{"formula": "(101) surface of α-cristobalite SiO2 with 4.9 Q³ silanols/nm²", "case": "band of the C-C stretch of CH bonded to two C and Ru (mixed with the bend of CH bonded to two C and Ru; the higher in wavenumber of 2 such; 2 modes per cell) at the reacting site after the step O-H* + RuCp2 → O-Ru(C5H5)* + CpH, cell area 1.6 nm²", "xc": "r2SCAN+rVV10", "remark": "such values missed their lab check in r2SCAN+rVV10; the product may have lower forms", "harmonic wavenumber (intensity-weighted mean) [cm-1]": 1370, "harmonic wavenumber with D in place of H [cm-1]": 1343}